Q: What does r2SCAN give for V_Si near the interface of 4H-SiC with SiO₂ on both polar c-plane faces (3.8 Å into the 4H-SiC from interface 2, the C face, (000-1), of 4H-SiC against SiO2, at a site bonded to 4 C) (remark: one site in one model; a metastable level in HSE06; the defect moves or rebonds away from this site; the same calculation in HSE06 missed its lab check)?
A: The +1/-1 CTL referenced to the 4H-SiC VBM is 1.44 eV.